Computed values

Ca6Al2O in C2/m was studied in Boltzmann equation in r2SCAN, where its r2SCAN BTE coherent share of κ_lat at room temperature equals 13.15 % and its mode-averaged phonon linewidth normalized by frequency at room temperature with the r2SCAN meta-GGA equals 4.8 %. ordered MoSe0.5S1.5 in P2_1/m (temperature: 300) was studied in r2SCAN+rVV10, where its maximum directional lattice thermal conductivity at room temperature from the Boltzmann transport equation with r2SCAN equals 67.87 W m⁻¹ K⁻¹, its directionally averaged lattice thermal conductivity κl at room temperature for a monoisotopic composition (Peierls–Boltzmann equation, r2SCAN) equals 45.80 W m⁻¹ K⁻¹, its Γ_4ph/Γ_total of heat-carrying phonons at room temperature (r2SCAN, BTE) equals 1.8 %, its r2SCAN BTE mean free path Λ50 at 50% thermal conductivity accumulation at room temperature equals 147.6 nm, its κL along a at room temperature (BTE, r2SCAN) equals 51.36 W m⁻¹ K⁻¹ and its BTE-calculated b-direction phonon thermal conductivity κph at room temperature in r2SCAN equals 67.87 W m⁻¹ K⁻¹. Within DFT-r2SCAN, TiV2C2 in Immm is found to have a formation energy of -0.73 eV/atom. ThW2O8 in C2/c was studied in DFT-r2SCAN, where its shear modulus equals 34 GPa and its Young's modulus E equals 90 GPa. LiGd2RuO6 in P2_1/c was studied in DFT-HSE06, where its theoretical Eg^dir equals 2.67 eV. Ga2Hf5N3 in R-3m was studied in Eliashberg theory (on r2SCAN's linear response, with PBEsol's spin-orbit correction), where its λ × mean-squared phonon energy from r2SCAN (SOC correction included, if any) equals 400 meV² and its Allen–Dynes logarithmic average frequency equals 19.4 meV. Sc7Ni2Te2(011) in Imm2 was studied in DFT-r2SCAN, where its surface energy σ equals 0.84 J m⁻². HfTaAlC in P6_3mc (spin-orbit: if heavy) was studied in Ziman's formula (on r2SCAN's electron-phonon coupling, with PBEsol's spin-orbit correction), where its temperature coefficient of the phonon-limited resistivity at room temperature equals 0.402 % per K. HoFeC2 in Amm2 was studied in DFT-PBEsol, where its formation energy equals -0.35 eV/atom. SrTiSi2O7 in Cmcm was studied in DFT-r2SCAN, where its maximum directional lattice thermal conductivity at room temperature from the Boltzmann transport equation with r2SCAN equals 5.32 W m⁻¹ K⁻¹. HfNb2Mo in Immm was studied in DFT-r2SCAN, where its ρ equals 10.48 g/cm^3, its decomposition energy ΔEd (compound minus competing phases) equals 20 meV atom⁻¹, its cohesive energy Ec equals 6.27 eV/atom and its density of states at the Fermi energy equals 1.02 per eV per atom. Within DFT-HSE06, ZrSn(BO3)2 in R-3 is found to have a formation energy of -2.52 eV/atom. Within DFT-r2SCAN, K4TeO4 in P-1 is found to have a net spin moment of 0.00 μB/atom. AgSe2 in Pa-3 was studied in r2SCAN+rVV10, where its volume per atom equals 22.6 Å^3/atom. SrCu in P63/mmc was studied in phonons alone in PBEsol, at 300 K, where its electronic mean free path ℓ at room temperature equals 17.7 nm. Within Boltzmann equation in r2SCAN, CuBe2GaS4 in I-42m is found to have a r2SCAN BTE coherent share of κ_lat at room temperature of 0.74 %, a lattice thermal conductivity anisotropy ratio κ_max/κ_min at room temperature (BTE, r2SCAN) of 1.21, a lattice thermal conductivity along the least conductive direction at room temperature (BTE, r2SCAN) of 17.55 W m⁻¹ K⁻¹, a mode-averaged phonon linewidth normalized by frequency at room temperature with the r2SCAN meta-GGA of 0.8 % and an average lattice thermal conductivity at room temperature from the Boltzmann transport equation with r2SCAN of 20.05 W m⁻¹ K⁻¹. PrLuSe3 in Cmcm was studied in DFT-r2SCAN, where its ρ equals 6.94 g/cm^3 and its decomposition energy ΔEd (compound minus competing phases) equals -4 meV atom⁻¹. Within DFT-r2SCAN, GaTe in R-3m is found to have an electron effective mass of 0.23 m_0. Within phonons alone in r2SCAN, at 300 K, Zr3HgO in Cmcm is found to have a r2SCAN electron mean free path at room temperature of 3.3 nm. Within r2SCAN, harmonic, ScTi3N4 in Cmmm is found to have a min. optical phonon freq. at Γ (DFT-r2SCAN, neg. if imag.) of 160 cm-1, a frequency of the top phonon branch at Γ at the r2SCAN level, ignoring LO-TO splitting of 654 cm-1, a softest cell-doubling zone-boundary phonon in r2SCAN (imaginary frequencies given as negative) of -58 cm-1, a softest unstable phonon frequency calculated with the r2SCAN functional (negative, or 0 if there is none) of -58 cm-1 and a maximum phonon energy ħω_max (r²SCAN) of 654 cm-1. LiSiBO4 in I-4 was studied in r2SCAN+rVV10 (remark: without LO-TO splitting), where its highest phonon wavenumber at q = 0 (without LO–TO splitting) equals 1002 cm-1. Ca2AgSi3 in Fmmm was studied in DFT-r2SCAN, where its net spin moment equals 0.00 μB/atom. MnFeCo2 in P4/mmm was studied in OFR2, where its formation energy equals -0.13 eV/atom. Within DFT-r2SCAN, TmPdZn in P-62m is found to have a ρ of 10.07 g/cm^3, a decomposition energy ΔEd (compound minus competing phases) of 15 meV atom⁻¹ and a density of states at the Fermi energy of 0.66 per eV per atom.